According to r2SCAN-D4//ωB97X-D3(BJ), the gas-phase reaction Si(CH3)2(N(CH3)2)2 + SiF(OSiH3)3 → SiF(CH3)2(N(CH3)2) + Si(OSiH3)3(N(CH3)2) (second reactant: a molecular model of a fluoride; surface modeled: silica) (remark: not checked against measurements) has an activation enthalpy ΔH‡ at 298 K for the singlet pathway from isolated reactants of 63.5 kJ mol⁻¹.
At the transition-state theory on rev-vdW-DF2//r2SCAN+rVV10 level, bis(diethylamino)silane adsorbed on a full inhibitor layer of aniline (bound by aniline → C6H6N* + ½ H2; 1.9 per nm²) on bare Ru(0001) (1.57 nm² cell) (remark: not checked against measurements; with estimated vibrations) shows an Arrhenius activation energy of molecular desorption at 250 °C of 1.95 eV, a log10[k_des,mol (s⁻¹)] at 150 °C of -2.7, a log10[k_des,mol (s⁻¹)] at 250 °C of 1.7 and a log10[k_des,mol (s⁻¹)] at 350 °C of 4.7.
According to r2SCAN-D4//ωB97X-D3(BJ), the reaction VO2(OH)(g) + e⁻ → VO(OH)⁺(g) + O⁻(g) + e⁻ (remark: not checked against measurements; an electronic state is unsure) has a thermochemical onset at 0 K of 12.54 eV.
According to rev-vdW-DF2//r2SCAN+rVV10, the reaction GeH4(g) + Cl* → H* + GeH3Cl(g) (exchange with a surface group; the two bonds swap partners) at a surface Si atom on Cl-covered Si(001)-2×1, with one P atom just under the site (2.36 nm² cell) (remark: not checked against measurements) has an adsorption energy before reaction, E(adsorbed) − E(separated) of -0.13 eV, a reaction energy after desorption of the gaseous product, relative to the separated reactants of 0.25 eV and a pre-desorption reaction energy, from separated reactants to adsorbed products of 0.38 eV.
At the r2SCAN+rVV10//rev-vdW-DF2 level, CH2CHC adsorbed on N-terminated ε-TaN(10-11) (remark: the same calculation in rev-vdW-DF2 missed its lab check) shows a ΔE_f [CH4(g)/H2(g) reference] of 2.17 eV.
At the rev-vdW-DF2 level, the decomposition of chemisorbed or physisorbed SiClCH₃ to surface-bound SiCH₃ and Cl on Ni/Si-terminated NiSi(111) shows a transition-state Si–Cl bond length for the bond being broken of 2.47 Å, a modulus of the imaginary harmonic frequency of the transition structure on a rigid slab of 83 cm^-1, a net adsorbate charge at the transition state from Bader analysis of -0.45 e and a ZPE correction to the forward barrier of -0.02 eV.
According to ωB97X-D3(BJ), the gas-phase ligand exchange Al(CH3CH(CH3)O)(CH3)2 + Zn(C2H5)2 → Al(CH3CH(CH3)O)(C2H5)(CH3) + Zn(C2H5)(CH3) has an Al–C bond distance (reacting bond, first reactant) of 1.95 Å, an Al-C Mayer BO (reacting bond, reactant 1) of 1.08, a Hirshfeld atomic charge on aluminum in reactant 1 of 0.61 e, a Zn–C bond length (reacting bond, second reactant) of 1.96 Å, a MBO of the reacting Zn–C bond in reactant 2 of 0.97 and a Hirshfeld atomic charge q(Zn) in the second reactant of 0.48 e.
At the CCSD(T)//PBE0-D3(BJ) level, the gas-phase reaction MoOF3 + H2 → Mo(O)HF2 + HF (remark: not checked against measurements) shows an apparent enthalpy barrier of the single step at 298 K, relative to infinitely separated reactants of 91.3 kJ mol⁻¹.
According to scalar-relativistic LDA, an isolated neutral Mn–Ru atom pair (lowest electronic state found, head-on collision, by centre-of-mass energy) (remark: not checked against measurements) has an internuclear separation at closest approach for E = 1 eV of 1.493 Å, an internuclear separation at closest approach for E = 3 eV of 1.446 Å, an internuclear separation at closest approach for E = 10 eV of 1.343 Å, an internuclear separation at closest approach for E = 30 eV of 1.198 Å, an internuclear separation at closest approach for E = 100 eV of 0.994 Å and an internuclear separation at closest approach for E = 300 eV of 0.795 Å.
At the transition-state theory on r2SCAN+rVV10 level, tetrakis(dimethylamido)hafnium adsorbed on a full inhibitor layer of butanal (bound by butanal → C4H7O* + H*; 3.8 per nm²) on bare C54-TiSi2(001) slab (1.57 nm² cell, gas at 10 Pa) (remark: not checked against measurements; the inhibitors move aside, over an unknown barrier; the slab has a lower form; with estimated vibrations) shows a lg θ_eq for molecular adsorption at 250 °C, with no reactions considered of -6.6.
At the DFT (LDA) level, orthorhombic antipolar ZrO2 (space group No. 61, Pbca) containing aluminum on 6.25% of its cation sites and charge-balancing oxygen vacancies on 1.56% of its O sites (clamped to the polar phase's (111) plane at -2% biaxial strain, in its own lowest orientation, one quasi-random Zr30Al2O63 cell) (remark: not checked against measurements) shows a smallest pseudocubic lattice constant of 4.962 Å, an intermediate pseudocubic lattice parameter of 5.002 Å and a largest of the three pseudocubic cell lengths of 5.139 Å.
According to DFT (LDA), tetragonal (P42/nmc) ZrO2 with N on 3.12% of the anion sites and H on 3.12% of the anion sites (stress-free, Zr32O60N2H2 cell) (remark: the same calculation in r2SCAN+rVV10 missed its lab check) has an ε_r^S (static, mean) of 38.7, a lowest principal static κ at fixed strain of 21.9, an ε_2^S (static, ε_1^S ≤ ε_2^S ≤ ε_3^S, principal values) of 46.5 and a highest principal component of the static clamped-strain permittivity of 47.6.
At the transition-state theory on r2SCAN+rVV10 level, a palladium adatom on silver (111) (remark: this method missed its lab check on barriers; only a scale, as the barrier is under 3 kT) shows a site-to-site jump frequency per path along the easiest direction at 25 °C of 2.4e+11 s⁻¹, a site-to-site jump frequency per path along the easiest direction at 100 °C of 3.6e+11 s⁻¹, a site-to-site jump frequency per path along the easiest direction at 250 °C of 5.8e+11 s⁻¹ and a site-to-site jump frequency per path along the easiest direction at 400 °C of 7.6e+11 s⁻¹.
At the r2SCAN on r2SCAN+rVV10 geometries level, a C atom (bonded to H, 2 C and Ru; one of 6 alike) of intact adsorbed (benzene)(1,3-cyclohexadiene)ruthenium on p(2×1)-O/Mo(110) (0.5 ML, threefold hollow) (coverage 0.89 per nm²) (remark: partly dissociated, with a bond stretched by over 18%; at best metastable, as a reacted form is lower) shows a net Bader charge of the carbon atom in the ground state of -0.12 e, a final-state partial charge on C from Bader analysis, including the charge of the core hole of -1.26 e, an extra electrons in the adsorbate's Bader volumes with the core hole relative to the ground state (overestimate of charge transfer) of 0.68 and a full span of initial-state C 1s XPS shifts within the set of like atoms (highest − lowest) of 0.44 eV.
According to DFT-r2SCAN, an In atom (neighbours O at 2.14, 2.21, 2.24, 2.26 and 2.26 Å; nearest metal Zn at 2.95 Å; 4.81 Å from the defect) at an O vacancy holding one H (charge 0; as H on metal; the missing O was bonded to 3 In and 1 Ga; nearest metals Ga at 1.8 Å, In at 2.4 Å, In at 2.5 Å, In at 2.6 Å and Ga at 3.4 Å) in amorphous In-Ga-Zn oxide (In:Ga:Zn = 2:1:2) (remark: a learned potential made the glass; it may ionize in a larger cell; this form is never the stable one in HSE06) has a s-like net spin within the atom's PAW radius of 0.002 electrons, a n_p↑ − n_p↓ within the atomic PAW sphere of 0.001 electrons and a n_d↑ − n_d↓ in the atom's PAW sphere of 0.000 electrons.
At the transition-state theory on rev-vdW-DF2//r2SCAN+rVV10 level, the reaction O-H* + HfCp2Cl2 → O-Hf(C5H5)2Cl* + HCl (HfCp2Cl2 = dichlorobis(cyclopentadienyl)hafnium) at a full inhibitor layer of acetic acid (bound by AcOH + OH* → C2H3O2* + H2O; 3.4 per nm²) on amorphous SiO2 film surface with an areal OH density of 4.1/nm² (1.45 nm² cell, gas at 10 Pa) (remark: not checked against measurements; a spectator ligand has slipped on or left its metal; an unconfirmed saddle; one patch of a glass that a learned potential made; the slab has a lower form; with estimated vibrations) shows a log10 of the net rate per site in s⁻¹ at 150 °C, ignoring competing reactions of -26.0, a log10 of the net rate per site in s⁻¹ at 250 °C, ignoring competing reactions of -21.7 and a log10 of the net rate per site in s⁻¹ at 350 °C, ignoring competing reactions of -18.7.
According to DFT-r2SCAN, Li2PdAl (space group F-43m) (remark: not checked against measurements) has a ρ₀λ figure of merit in the constant-mean-free-path approximation of 8.25 ×10⁻¹⁶ Ω m².
According to harmonic transition-state theory on r2SCAN+rVV10//rev-vdW-DF2, loss of one F atom from adsorbed TaF3 to the surface, forming TaF2* and F*, on Al-terminated Al3Ta(110) (remark: the same calculation in rev-vdW-DF2 missed its lab check on barriers) has a 200 °C forward rate constant, log10(k/s⁻¹) of 8.3, a 300 °C forward rate constant, log10(k/s⁻¹) of 9.1, a 400 °C forward rate constant, log10(k/s⁻¹) of 9.7, a common logarithm of the rate constant of the back reaction in s⁻¹ per site, at 300 °C and unit coverages of 11.2 and a log10 of the reaction probability per incident gas molecule at 300 °C of 0.0.
At the LAK + Boltzmann transport with a constant mean free path level, LaRe2Si2 (space group No. 74) (r2SCAN structure, axes a < b < c) (remark: not checked against measurements) shows a three-axis-averaged transverse orbital Δρ/ρ(0) at Bℓ = 100 T nm (ℓ the mean free path) of 1.9 %, a three-axis-averaged transverse orbital Δρ/ρ(0) at Bℓ = 1000 T nm (ℓ the mean free path) of 57 %, an orbital LMR at B × MFP = 100 T nm (mean of three axes) of 0.91 % and an orbital LMR at B × MFP = 1000 T nm (mean of three axes) of 19 %.
At the transition-state theory on r2SCAN+rVV10 level, the reaction GaCl3(g) → GaCl2* + Cl* (dissociative adsorption) at the two atoms of one dimer (bare Ge and bare Ge) on otherwise Cl-covered Ge(001)-2×1 (2.56 nm² cell) (remark: this method missed its lab check on barriers; a higher saddle may lie on the way; a lower path may exist; the saddle covers only a later part of the step) shows a log₁₀ of the first-order rate constant for crossing the barrier from the start of the path, in s⁻¹, at 300 °C of 12.1, a log₁₀ of the first-order rate constant for crossing the barrier from the start of the path, in s⁻¹, at 400 °C of 12.2 and a log₁₀ of the first-order rate constant for crossing the barrier from the start of the path, in s⁻¹, at 500 °C of 12.2.
At the DFT-r2SCAN level, an O atom (bonded to 4 In; to 3 In without the defect; 3.56 Å from the defect) at an O vacancy (charge 0; the missing O was bonded to 2 In and 1 Zn; nearest metals In at 1.7 Å, In at 1.9 Å, Zn at 2.1 Å, In at 3.4 Å and In at 3.5 Å) in amorphous oxide with a metal composition of In:Ga:Zn = 10:1:1 (remark: such values missed their lab check; a learned potential made the glass; it may ionize in a larger cell) shows a nuclear quadrupole coupling constant C_Q of ¹⁷O of 4.86 MHz and a quadrupole asymmetry parameter η of 0.69.
According to DFT-HSE06, an oxygen vacancy defect in alpha-quartz germanium dioxide (charge +1, spin 1/2, about C1 symmetry, nucleus: Ge with 4 O at 1.70 to 1.92 Å, part of the defect, 4.39 Å from the atom with the most spin) (remark: this charge is never the stable one; the isotropic part lacks core polarization) has a ⁷³Ge Fermi contact hyperfine interaction of -0.05 MHz and a b(⁷³Ge) (hyperfine tensor with A∥ = a + 2b) of -0.04 MHz.
According to DFT-r2SCAN, an O atom (bonded to 1 In, 1 Ga and 1 Zn; 2.87 Å from the defect) at an O vacancy (charge 0; the missing O was bonded to 2 Ga and 1 Zn; nearest metals Ga at 1.6 Å, Ga at 1.6 Å, Zn at 2.4 Å, Zn at 3.2 Å and Zn at 3.6 Å) in amorphous oxide with a metal composition of In:Ga:Zn = 1:1:2 (remark: not checked against measurements; a learned potential made the glass; with the core hole its sign may differ) has an initial-state oxygen 1s core-electron binding energy minus its mean value in the film without defects of -0.14 eV and an initial-state O 1s core-level binding energy shift relative to the same atom in the defect-free structure of 0.01 eV.
According to r2SCAN on r2SCAN+rVV10 geometries, a free-standing (210) film of 3 cation layers cut from antipolar orthorhombic (Pbca) HfO2 (indexed on a 10.0 × 5.2 × 5.0 Å cell, bare) (remark: not checked against measurements; it may have no barrier to the lower form; only metastable) has a surface energy (mean of both faces) of 2.02 J/m^2, an energy with respect to the bulk monoclinic (P21/c) phase of 1575.2 meV per cation and an unsigned vacuum potential jump ΔV_vac between opposite faces of 0.04 eV.